Calculated properties

Crystal & Space group & Theory & Remark & Energy of mixing ΔE$_{mix}$ (reference states: GaAl$_3$As$_2$Sb$_2$ and GaAl$_3$As$_2$Bi$_2$, both in space group Cm) [meV atom⁻¹] \\
\hline
GaAl$_3$As$_2$BiSb & Cm & LAK & doubtful: it includes the strain energy of another functional's geometry & 3.812 \\